Calculated properties

At the PBEsol+DMFT level, Ru2GaAl [P4/mmm, #123] shows a largest persistent d-electron local moment in the paramagnet of 0.147 μB, a largest instantaneous d-electron local moment of 1.439 μB and a mass enhancement factor of 1.215.

At the PBEsol+DMFT level, Ti4N3O [Cmmm, #65] (using the Zr4N3O cell parameters) shows a largest persistent d-electron local moment in the paramagnet of 0.142 μB, a largest instantaneous d-electron local moment of 1.456 μB and a mass enhancement factor of 1.311.

According to PBEsol+DMFT, Co4AlIn2Ge [Pmmm, #47] has a largest persistent d-electron local moment in the paramagnet of 0.401 μB, a largest instantaneous d-electron local moment of 1.397 μB and a mass enhancement factor of 1.738.

At the PBEsol+DMFT level, orthorhombic RuB2 shows a largest persistent d-electron local moment in the paramagnet of 0.044 μB, a largest instantaneous d-electron local moment of 1.505 μB and a mass enhancement factor of 1.074.

According to PBEsol+DMFT, FeMn3B2 [Fmm2] has a largest persistent d-electron local moment in the paramagnet of 0.475 μB, a largest instantaneous d-electron local moment of 2.005 μB and a mass enhancement factor of 1.541.

At the PBEsol+DMFT level, V2MoCr [Fm-3m, #225] shows a largest persistent d-electron local moment in the paramagnet of 0.316 μB, a largest instantaneous d-electron local moment of 2.068 μB and a mass enhancement factor of 1.239.

At the PBEsol+DMFT level, Fe3GaPb2 [P6/mmm] shows a largest persistent d-electron local moment in the paramagnet of 2.080 μB and a largest instantaneous d-electron local moment of 2.505 μB.

At the PBEsol+DMFT level, ScRhPd2 [P4/mmm, #123] shows a largest persistent d-electron local moment in the paramagnet of 0.156 μB, a largest instantaneous d-electron local moment of 1.175 μB and a mass enhancement factor of 1.103.

At the PBEsol+DMFT level, Mg3TiRh4 [P4/mmm, #123] shows a largest persistent d-electron local moment in the paramagnet of 0.057 μB, a largest instantaneous d-electron local moment of 1.543 μB and a mass enhancement factor of 1.111.

According to PBEsol+DMFT, anti-rutile Ti2N has a largest persistent d-electron local moment in the paramagnet of 0.081 μB, a largest instantaneous d-electron local moment of 1.562 μB and a mass enhancement factor of 1.186.

At the PBEsol+DMFT level, Fe3Si4 [I4/mmm, #139] shows a largest persistent d-electron local moment in the paramagnet of 0.522 μB, a largest instantaneous d-electron local moment of 1.645 μB and a mass enhancement factor of 2.034.

At the PBEsol+DMFT level, TiPt2 [Immm, #71] shows a largest persistent d-electron local moment in the paramagnet of 0.106 μB, a largest instantaneous d-electron local moment of 1.566 μB and a mass enhancement factor of 1.101.

According to PBEsol+DMFT, ZrMn2Co2Cu [Imm2] (remark: not the ground state) has a largest persistent d-electron local moment in the paramagnet of 1.637 μB and a largest instantaneous d-electron local moment of 2.491 μB.

At the PBEsol+DMFT level, WMo2Si6 [C222, #21] shows a largest persistent d-electron local moment in the paramagnet of 0.000 μB and a largest instantaneous d-electron local moment of 1.675 μB.

According to PBEsol+DMFT, MoFe2ScN [P4/mmm, #123] has a largest persistent d-electron local moment in the paramagnet of 1.367 μB, a largest instantaneous d-electron local moment of 2.146 μB and a mass enhancement factor of 2.628.

At the PBEsol+DMFT level, NbWCN [Pmn21] shows a largest persistent d-electron local moment in the paramagnet of 0.063 μB, a largest instantaneous d-electron local moment of 1.617 μB and a mass enhancement factor of 1.025.